Calculated properties

| Compound | Space group | System | experiment | Theory | Remark | Total (electronic + ionic) dielectric constant |
|---|---|---|---|---|---|---|
| Ga2 Se2 Te1 | I41md | -1% [001] uniaxial strain | - | GGA-PBEsol | - | 10 |
| Be5STe4 | Imm2 | - | - | GGA-PBEsol | - | 9 |
| dolomite-type CdMgC2O6 | R-3 | - | - | GGA-PBEsol | - | 8 |
| Ba4SeTe3 | Pmmm | at 6 GPa | - | r²SCAN+D4 | - | 11 |
| Rb2K2SeS | Pmn21 | +0.5% biaxial strain in the (010) plane | - | r²SCAN | - | 8 |
| rocksalt TlBr | - | - | TlBr (cubic, Pm-3m): static permittivity = 29.8 (298 K) | LDA | - | 17 |
| Bi1 I3 Zn3 | Pm | - | - | r²SCAN+D3(BJ)-ATM | doubtful | 10 |
| Na2 Se4 Si1 Zn1 | I-4 | - | - | GGA-PBEsol | - | 10 |